{"formula": "monoclinic ScPu2Br6", "sg": "C2/m, monoclinic", "xc": "r2SCAN+rVV10", "magnetization [T]": 0.56}
{"formula": "pyrite-type ZnO2(110) surface", "case": "top layer O, then Zn2O2, from the bulk band edges", "xc": "HSE06 hybrid DFT", "CBM depth below vacuum [eV]": 2.31}
{"formula": "bixbyite Y2O3", "case": "interstitial oxygen paired with germanium replacing yttrium (O_i–Ge_Y)", "xc": "r2SCAN meta-GGA", "remark": "the host may rearrange around Ge_Y–O_i(+3)", "triple donor level (+2/+3) above Ev [eV]": -0.38}
{"formula": "B-Ta2O5", "sg": "C2/c", "case": "interstitial Ru", "xc": "HSE06 hybrid DFT", "remark": "further charges may be stable", "ZPL (e⁻ capture at q = +3) [eV]": 2.57, "Franck–Condon relaxation energy on electron trapping by the +3 charge state [eV]": 0.85, "average phonon energy for electron capture in charge state +3 [meV]": 68, "lower-bound estimate of the Huang–Rhys parameter S for electron trapping in charge state +3": 12.5, "classical electron capture barrier for charge state +3 [eV]": 0.87, "luminescence band maximum for radiative capture of an electron by the defect with charge +3 [eV]": 1.72}
{"formula": "monoclinic Si2Se3S(20-1) surface", "sg": "Cm, monoclinic", "case": "top layer Se, then S, from the bulk band edges", "xc": "HSE06 hybrid DFT", "VBM depth below vacuum [eV]": 6.34}
{"formula": "4H-SiC", "sg": "P63mc", "case": "F on C's site next to interstitial O", "xc": "r2SCAN meta-GGA", "donor level (0/+1) above Ev [eV]": 2.37}
{"formula": "triclinic C28H20Br2HgN8O2", "sg": "P-1, triclinic", "case": "fluorine replacing oxygen (F_O)", "xc": "HSE06 hybrid DFT", "remark": "further charges may be stable", "donor level (0/+1) above Ev [eV]": 0.93, "donor level (0/+1) below Ec [eV]": 1.57}
{"formula": "tetragonal BaLa2Sc2O7", "sg": "P4_2/mnm, tetragonal", "case": "self-trapped hole polaron", "xc": "r2SCAN meta-GGA", "trapping energy [eV]": 0.51, "trap level above the valence band edge [eV]": 1.57, "lattice deformation energy [eV]": 1.06, "barrier height for site-to-site hopping [eV]": 0.25}
{"formula": "Y3ScO6", "sg": "Cmc21", "case": "(100) surface, ending in Y over 2 O", "xc": "r2SCAN meta-GGA", "shift of the outer Y atoms toward the vacuum, relative to the slab midplane [angstrom]": -0.65}
{"formula": "ScCrN2", "sg": "R-3m", "case": "(10-14) surface, ending in ScCrN2 over ScCrN2", "xc": "r2SCAN meta-GGA", "shift of the outer N atoms toward the vacuum, relative to the slab midplane [angstrom]": -0.02, "shift of the outer Sc atoms toward the vacuum, relative to the slab midplane [angstrom]": 0.01, "shift of the outer Cr atoms toward the vacuum, relative to the slab midplane [angstrom]": -0.14}
{"formula": "monoclinic Y2IrO6", "sg": "P2_1/c, monoclinic", "xc": "r2SCAN meta-GGA", "mean atomic volume [Å³/atom]": 13.0}
{"formula": "HfZrO4", "sg": "Pc", "case": "interstitial H next to interstitial H, an ordered alloy", "xc": "r2SCAN meta-GGA", "binding energy (energy released on pairing) for H_i^• + H_i^• → (H_i-H_i)^•• [eV]": -0.14, "binding energy (energy released on pairing) for H_i′ + H_i^• → (H_i-H_i)^× [eV]": 0.33, "binding energy (energy released on pairing) for H_i′ + H_i′ → (H_i-H_i)′′ [eV]": 0.37}
{"formula": "monoclinic Sb2AsS2(20-1) surface", "sg": "C2/m, monoclinic", "case": "top layer Sb, then SbAsS", "xc": "r2SCAN+rVV10", "surface energy γ [J m-2]": 0.27}
{"formula": "Ge3Se2S", "sg": "C2/m", "case": "(131) surface, ending in Ge3Se2S over Ge3Se2S", "xc": "r2SCAN meta-GGA", "isotropic surface stress f (tensile positive) [N/m]": -1.1}
{"formula": "orthorhombic Ca3MgO4", "sg": "Cmmm, orthorhombic", "case": "lithium replacing magnesium (Li_Mg)", "xc": "r2SCAN with HSE06 band edges", "remark": "further charges may be stable", "acceptor level (−1/0) above Ev [eV]": 0.80, "acceptor level (−1/0) below Ec [eV]": 4.81}
{"formula": "monoclinic LaMnTeO6(011) surface", "sg": "C2/c, monoclinic", "case": "top layer 2 O, then 2 O and MnTe, from the bulk band edges", "xc": "HSE06 hybrid DFT", "VBM depth below vacuum [eV]": 6.75}